theta-Al₂O₃, Hf_{Al}-N_{O} complex, charge -1, spin 1/2, on the Al site with 6 O at a mean 1.93 Å and the O site with 4 Al at a mean 1.93 Å, about Cs symmetry, nucleus: O with 3 Al at 1.78 to 1.83 Å, 3.2 Å from the atom with the most spin by r2SCAN on HSE06 geometries => quadrupolar coupling constant χ of oxygen-17 3.22 MHz, Voronoi spin population of the atom 0.083 electrons
the third intermediate in the aqueous cleavage of the Si-O bond of Si(NH2)2(OH)-OSiH3 (a cluster model of silicon oxynitride) by HO2⁻ (keeping its O-O bond), 3 further explicit waters, etchant at 1 mol/L, associative path; at this point: adduct by B3LYP-D4/C-PCM => interatomic distance r(Si-O) for the bond to the departing group 1.760 Å